Simulation summary

r²SCAN predicts that Hf2Pd9Sn (P4/mmm) has a D(E_F) of 0.16 per eV per atom.
r²SCAN predicts that Ru5Ta4Zn (P4/mmm) has a D(E_F) of 0.62 per eV per atom.
r²SCAN predicts that Pd2Sr3Zn9 (Immm) has a D(E_F) of 0.44 per eV per atom.
r²SCAN predicts that Al4Ba3Zn2 (P-6m2) has a D(E_F) of 0.54 per eV per atom.
r²SCAN predicts that AlHfY (P4/nmm) has a D(E_F) of 0.84 per eV per atom.
r²SCAN predicts that C3Sc4Sn3Zr2 (C2/c) has a D(E_F) of 0.30 per eV per atom.
r²SCAN predicts that Ni2PtTi3 (P2/m) has a D(E_F) of 0.81 per eV per atom.
r²SCAN gives Al3NiRh4 (P4/mmm) a D(E_F) of 0.23 per eV per atom.